Simulation summary

| Crystal | Space group | System | Functional | Result |
|---|---|---|---|---|
| Hf2SnS3Se3 | - | sheet | r²SCAN | electron effective mass 0.38 mₑ |
| Ga₄In₃P₇ | R3m | -4.5% biaxial strain in the (0001) plane | GGA-PBEsol | volume 20.9 Å3/atom |